Calculated properties

Calculations on ZrCl4 adsorbate on a clean amorphous HfO2 substrate (coverage 0.84 × 10¹⁴ cm⁻², molecular state) with ωB97M-V//r2SCAN+rVV10 (remark: not checked against measurements; partly dissociated, with a bond stretched by over 18%; one small patch, and a learned potential made the glass; at best metastable, as a reacted form is lower in r2SCAN+rVV10) yield an adsorption energy, defined as E(adsorbate/surface) − E(surface) − E(free adsorbate) of -3.96 eV.

Calculations on SiH3Cl on Si-terminated tetragonal MoSi2(112) with 4.0 PF3 nm⁻² preadsorbed (slab cell with a surface area of 1.24 nm²) with rev-vdW-DF2 (remark: this method missed its lab check on clean surfaces; an adsorbed state may be short-lived; the layer has a lower arrangement that the search missed; the search may have missed a lower arrangement of the layer) yield an energy of adsorption (negative = exothermic) of -0.42 eV and a change in adsorbate binding energy from the clean surface (positive = weakened, negative = strengthened) of -0.08 eV.

With r2SCAN+rVV10//rev-vdW-DF2, we obtain for NH3 adsorbed on Ir(111) precovered with 9.7 O per nm² (1.03 nm² cell) (remark: the same calculation in rev-vdW-DF2 missed its lab check on clean surfaces; the layer rearranges into a higher form than its reference, and a lower one may exist; the search may have missed a lower arrangement of the layer) an energy of adsorption (negative = exothermic) of -1.41 eV and a change in adsorbate binding energy from the clean surface (positive = weakened, negative = strengthened) of 0.06 eV.

With optB88-vdW//rev-vdW-DF2, we obtain for Co(iPr-dad)2 adsorbed on Co/Si-terminated CoSi2(110) (iPr-dad: 1,4-diisopropyl-1,4-diazabutadiene) (remark: the same calculation in rev-vdW-DF2 missed its lab check) an energy of adsorption (negative = exothermic) of -1.87 eV and a formation energy w.r.t. Co(s) + CH4(g) + NH3(g) + H2(g) of 13.76 eV.

With rev-vdW-DF2, we obtain for Ru(chd)(CO)3 adsorbed on Ru(10-15) precovered with 5.9 O per nm² (1.69 nm² cell, chd: 1,3-cyclohexadiene) (remark: this method missed its lab check on clean surfaces; a ligand is bound by another atom than usual; the layer rearranges into a higher form than its reference, and a lower one may exist; an adsorbed state may be short-lived; the search may have missed a lower arrangement of the layer) an energy of adsorption (negative = exothermic) of -2.53 eV.

With optB88-vdW//rev-vdW-DF2, we obtain for MoO2Br2 adsorbed on Mo(110) already carrying 23.2 B adatoms per square nanometre (slab cell with a surface area of 1.12 nm²) (remark: the same calculation in rev-vdW-DF2 missed its lab check on clean surfaces; a ligand has nearly left the adsorbed molecule) an energy of adsorption (negative = exothermic) of -2.01 eV.

Calculations on NF3 on the bare In0.5Ga0.5As(110) surface (coverage 0.69 × 10¹⁴ cm⁻², molecular state) with HSE06-D3//r2SCAN+rVV10 (remark: the same calculation in r2SCAN+rVV10 missed its lab check; the alloy is an ordered stand-in; at best metastable, as a reacted form is lower in r2SCAN+rVV10) yield an adsorption energy, defined as E(adsorbate/surface) − E(surface) − E(free adsorbate) of -0.21 eV.

With ωB97M-V//r2SCAN+rVV10, we obtain for Hf(NMe2)4 adsorbed on AlN(10-10), with one NH2 on each top Al and one H on each top N (coverage 1.08 per nm², intact) (remark: not checked against measurements) an adsorption energy, defined as E(adsorbate/surface) − E(surface) − E(free adsorbate) of -1.17 eV.

With HSE06-D3//r2SCAN+rVV10, we obtain for O2 adsorbed on α-quartz SiO2(0001) with 9.7 F per nm² (coverage 0.70 per nm², intact) (remark: not checked against measurements) an adsorption energy, defined as E(adsorbate/surface) − E(surface) − E(free adsorbate) of -0.08 eV.

With ωB97M-V//r2SCAN+rVV10, we obtain for SiH2I2 on the bare (10-10) surface of wurtzite ZnO (coverage 0.75 × 10¹⁴ cm⁻², molecular state) (remark: not checked against measurements; at best metastable, as a reacted form is lower in r2SCAN+rVV10) an adsorption energy, defined as E(adsorbate/surface) − E(surface) − E(free adsorbate) of -1.07 eV.

Calculations on Ni(iPr-amd)2 adsorbed on Ni/Si-terminated NiSi(010) (axes b < a < c) (iPr-amd: N,N'-diisopropylacetamidinate) with r2SCAN+rVV10//rev-vdW-DF2 (remark: the same calculation in rev-vdW-DF2 missed its lab check; the surface itself rearranges) yield an energy of adsorption (negative = exothermic) of -4.10 eV and a formation energy w.r.t. Ni(s) + CH4(g) + NH3(g) + H2(g) of 12.74 eV.

With RPBE//rev-vdW-DF2, we obtain for CF4 adsorbed on the Rh(100) surface (remark: the same calculation in rev-vdW-DF2 missed its lab check) an energy of adsorption (negative = exothermic) of 0.08 eV and an energy of formation from HF(g), CH4(g) and H2(g) of 3.05 eV.